According to r²SCAN, Nd2Tc2O7 in Fd-3m has a V/N of 13 Å³ per atom.
According to r²SCAN, rhombohedral NaS2Sm in R-3m has a V/N of 24 Å³ per atom.
At the r²SCAN level, hexagonal Ca6CoN5 in P6_3/mcm shows a V/N of 17 Å³ per atom.
According to r²SCAN+rVV10, GeSeS in Pmm2 has a V/N of 24 Å³ per atom.